DFT results

PBE gives GdKTe4 [P4/nbm, #125] a formation energy per atom of -0.95 eV per atom. rev-vdW-DF2 gives rhombohedral Bi2Te3 [R-3m, #166] a magnetization M of 0.00 μB/atom. r2SCAN+rVV10 predicts that Sn2LuTlS4 [Cmmm, #65] has a modulus of rigidity (G) of 32 GPa and a Young's modulus of 81.3 GPa. r²SCAN gives MgPtF6 [R-3] a calculated density of 5.65 g/cm^3, an energy above the lowest-energy combination of other phases of -85 meV per atom and a cohesive energy (E_coh) of 4.01 eV per atom.